Calculated properties

| Compound | Case | Functional | Remark | Increase in s-electron count within the atomic sphere relative to the same atom without the defect |
|---|---|---|---|---|
| InGaZnO4 in a low-density amorphous state at 5.24 g/cm³ | In atom (with a share of the trapped electrons; neighbours O at 2.13, 2.15 and 2.17 Å; nearest metal Zn at 2.71 Å; 2.02 Å from the defect) at an O vacancy holding one H (charge -1; as H on metal; the missing O was bonded to 2 In, 1 Ga and 1 Zn; nearest metals Zn at 1.8 Å, Ga at 1.9 Å, In at 2.0 Å, In at 2.6 Å and In at 3.8 Å) | r2SCAN | a learned potential made the glass; it may ionize in a larger cell; metals trap two of the electrons, and in HSE06 such forms are almost never as stable as charge +1 | 0.17 |